{"compound": "SrAgO2", "space_group": "P4/mmm", "system": "nitrogen-on-oxygen substitution, sublattice concentration 1/16", "method": "PBEsol", "DOS near EF (about ±0.4 eV) [states/eV per atom]": 0.299}